DFT results

Zr3Sn2S5Se5 in P3m1, No. 156 by r²SCAN+D3(BJ) → hole mass (harmonic mean over directions) 0.295 m_e